DFT results

TaWSe2Te2 (space group P-6m2, hexagonal) by HSE06 hybrid DFT → density of states within about 0.2 eV of the Fermi level 0.477 states/eV per atom
Mg4RhPd2Au (space group R-3m, rhombohedral), -1% strain applied along the [0001] axis by r2SCAN+SOC → density of states within about 0.2 eV of the Fermi level 0.401 states/eV per atom, energy relative to the unstrained cell 0.875 meV/atom, uniaxial stress, positive in tension -1.770 GPa